In the lab, PtS (P42/mmc) shows a formation enthalpy of -82 kJ/mol, or -0.425 eV/atom (tetragonal). We ran r2SCAN meta-GGA on PtS (platinum sulfide) (P4_2/mmc) and found that its ΔEf is -0.55 eV/atom.

We ran r2SCAN meta-GGA on Ga4Al2As3Bi3 (P3m1) (sheared by +3.6% between the [11-20] and [0001] axes) and found that its E_strained − E_unstrained is 3.093 meV/atom and its shearing stress (τ) is 1.017 GPa.

We ran HSE06 hybrid DFT on MgCr5Te8 (magnesium chromium telluride) (F-43m) and found that its calculated band-gap energy is 0.00 eV.

We ran GGA-PBEsol on Cu3Au-type Ni3In (nonmagnetic calculation) and found that its cell volume per atom is 12.4 Å³ per atom.